DFT results

When PbAlB2O5F [#8] is calculated with DFT-r2SCAN, the energy of formation is -2.63 eV per atom.

We ran r2SCAN+rVV10 on BiSnI2 [R-3m] and found that its energy of formation is -0.38 eV per atom.

When Li2SrGeO4 [#7] is calculated with DFT-HSE06, the energy of formation is -2.25 eV per atom.

When Hf3NiSi3 [#12] is calculated with DFT-r2SCAN, the energy of formation is -0.89 eV per atom.

When FeOCl-type TiNBr is calculated with vdW-DF3-opt2, the energy of formation is -1.51 eV per atom.

We ran DFT-r2SCAN on Mn3VPN5 [P21] and found that its energy of formation is -0.75 eV per atom.

We ran r2SCAN+U on SrAcCrO4 [#107] and found that its energy of formation is -3.16 eV per atom.

We ran DFT-r2SCAN on B2 CeTl and found that its energy of formation is -0.42 eV per atom.

When (Cl2)2·H2O [#43] is calculated with r2SCAN+D4, the energy of formation is -0.52 eV per atom.

We ran DFT-r2SCAN on MoTc [Pm-3m] and found that its energy of formation is 0.07 eV per atom.

In experiments on CrI2 (Cmcm), the formation enthalpy is -156.9 kJ/mol (298.15 K). When CrI2 [#58] is calculated with r2SCAN+U+rVV10, the energy of formation is -0.55 eV per atom.

When CaLu4ON4 [#139] is calculated with DFT-r2SCAN, the energy of formation is -2.27 eV per atom.

Measurements on In2O3 (R-3c) find a formation enthalpy of -1.9193 eV/atom (α, 298 K). When corundum-type In2O3 is calculated with DFT-r2SCAN, the energy of formation is -1.83 eV per atom.

We ran r2SCAN+D4 on As2TeSe2 [#1] and found that its energy of formation is -0.04 eV per atom.

We ran DFT-r2SCAN on ZnNi3Fe2O8 [Imm2] and found that its energy of formation is -1.36 eV per atom.

We ran r2SCAN+U+rVV10 on Ni2MnCl6 [#58] and found that its energy of formation is -1.19 eV per atom.

When Ta3WSe4S4 [#160] is calculated with r2SCAN+rVV10, the energy of formation is -0.98 eV per atom.

We ran DFT-r2SCAN on defect chalcopyrite HgGa2S4 and found that its energy of formation is -0.68 eV per atom.

We ran DFT-r2SCAN on KZr3Te6 [#148] and found that its energy of formation is -1.15 eV per atom.

We ran DFT-r2SCAN on Ni5Ge3 [#15] and found that its energy of formation is -0.27 eV per atom.

When TiNbS2 [Imm2] (no spin) is calculated with DFT-r2SCAN, the energy of formation is -1.37 eV per atom.

When Li2ZnB2O5 [#8] is calculated with DFT-r2SCAN, the energy of formation is -2.33 eV per atom.

We ran DFT-r2SCAN on EuZnAsF [#129] and found that its energy of formation is -2.06 eV per atom.

When Cs2Sr2W2O9 [P-3m1] is calculated with DFT-r2SCAN, the energy of formation is -2.61 eV per atom.